When a free-standing (110) slab of polar orthorhombic (Pca21) HfO₂ with 8 cation layers (unpassivated film, lattice optimized in the film plane, pre-relaxation areas, c is the polar axis) is calculated with r²SCAN+rVV10 (remark: not checked against measurements; the k-mesh can miss a band edge), the VBM depth below the mean vacuum level of the two faces is 5.97 eV, the electron affinity averaged over both surfaces is 1.62 eV and the computed band gap E_g (counting any surface states) is 4.36 eV.
When a free-standing (100) film of 2 cation layers cut from polar orthorhombic (Pca21) ZrO2 (polar axis c, bare) is calculated with HSE06 on r²SCAN+rVV10 geometries (remark: not checked against measurements; the film left that phase as it relaxed, and what it became depends on the search; the k-mesh can miss a band edge), the VBM depth below the mean vacuum level of the two faces is 8.37 eV, the electron affinity averaged over both surfaces is 3.09 eV and the computed band gap E_g (counting any surface states) is 5.28 eV.